First-principles data

r²SCAN gives Ga5InPd (No. 123) an average Pd Bader charge of -0.80 e, an average In Bader charge of 0.23 e and an average Ga Bader charge of 0.11 e.
r²SCAN gives O6PScZn2 (No. 15) an average Zn Bader charge of 1.34 e, an average Sc Bader charge of 2.18 e, an average P Bader charge of 3.90 e and an average O Bader charge of -1.46 e.